DFT results

r2SCAN on HSE06 geometries run on alpha-quartz silica (No. 154), point defect N_i, charge -2, spin 1/2, about C1 symmetry, nucleus: O with 2 Si at 1.58 to 1.74 Å, 2.57 Å from the atom with the most spin (remark: this charge is never the stable one; in a test radical the isotropic part was over 25% off the all-electron value) finished: ¹⁷O hyperfine coupling (Axx + Ayy + Azz)/3 = 2.19 MHz, axial component of the ¹⁷O hyperfine tensor, (A∥ − A_iso)/2 = -1.52 MHz